Calculated properties

body-centered tetragonal NbO$_2$ (space group I4$_1$/a, #88) ((001) biaxial strain, ε = -0.5%) was studied in rev-vdW-DF2, where its calculated VBM–CBM gap equals 0.5 eV. As measured, unstrained NbO2 (I41/a) has a band gap of 0.88 eV.
Sn$_9$Si$_2$C (space group P3m1, #156) was studied in MACE-MPA-0 (machine-learned potential), where its B$_0$ equals 46 GPa.